Q: What does r2SCAN+rVV10 give for hexagonal CoSn(0001) deposited on rhombohedral YOF(0001), fit 2 (remark: this method failed a lab check: work of separation)?
A: The work of separation is 0.374 J/m².

Task: estimate the r2SCAN+rVV10 result for tetragonal Sn(101) deposited on hexagonal Zr2InN(0001).
Answer: work of separation 3.45 J/m², shortest distance across 3.02 Å and contact potential -0.142 eV

Q: What does r2SCAN+rVV10 give for R-3m KSmS2(10-14) on P21/c SrBiO3(10-1)?
A: The work of separation is 0.982 J/m², the shortest distance across is 1.68 Å and the interface dipole is 0.0925 eV.

Task: estimate the r2SCAN+rVV10 result for Cmcm CrB(010) on Ccce AuSn4(010).
Answer: work of separation 3.10 J/m², shortest distance across 2.60 Å and contact potential -0.131 eV

Q: What does r2SCAN+rVV10 give for tetragonal TiAl(101) deposited on tetragonal TeO2(110), fit 3 (remark: this method failed a lab check: work of separation)?
A: The work of separation is 4.10 J/m².

Task: estimate the r2SCAN+rVV10 result for hexagonal Ti5Si3(0001) deposited on hexagonal Ru(0001).
Answer: work of separation 5.09 J/m², shortest distance across 2.43 Å and contact potential -0.703 eV

Q: What does r2SCAN+rVV10 give for cubic AuZn(100) deposited on orthorhombic GeAsSe(001) (remark: this method failed a lab check: work of separation)?
A: The work of separation is 0.753 J/m².

Task: estimate the r2SCAN+rVV10 result for Pa-3 RuSe2(100) on Pm-3m BaZrO3(100).
Answer: work of separation 0.714 J/m², shortest distance across 2.92 Å and interface dipole -0.246 eV

Q: What does r2SCAN+rVV10 give for cubic Ni(111) deposited on cubic Li2O(111) (remark: this method failed a lab check: work of separation)?
A: The work of separation is 0.659 J/m².

Q: What does r2SCAN+rVV10 give for I4/mcm CuAl2(211) on Fm-3m TiN(100), fit 2?
A: The work of separation is 1.44 J/m², the shortest distance across is 2.00 Å and the contact potential is 1.49 eV.

Task: estimate the r2SCAN+rVV10 result for cubic HoTe(100) deposited on monoclinic Ga2O3(100) (remark: this method failed a lab check: work of separation).
Answer: work of separation 0.380 J/m²

Task: estimate the r2SCAN+rVV10 result for orthorhombic InGaN2(100) [wurtzite (11-20)] deposited on tetragonal BaWO4(001).
Answer: work of separation 1.43 J/m², shortest distance across 2.00 Å and interface dipole 1.16 eV

Task: estimate the r2SCAN+rVV10 result for hexagonal WN(0001) deposited on rhombohedral Bi2Te3(0001) (remark: this method failed a lab check: work of separation).
Answer: work of separation 1.65 J/m²

Task: estimate the r2SCAN+rVV10 result for cubic NdCd(100) deposited on hexagonal Si3N4(10-10) (remark: this method failed a lab check: work of separation).
Answer: work of separation 3.07 J/m²

Q: What does r2SCAN+rVV10 give for Cmcm SrSn(010) on R3m Ga3PO7(11-20), fit 2 (remark: this method failed a lab check: work of separation)?
A: The work of separation is 1.92 J/m².

Task: estimate the r2SCAN+rVV10 result for cubic Ni(100) deposited on monoclinic BiVO4(010) (remark: this method failed a lab check: work of separation).
Answer: work of separation 1.79 J/m²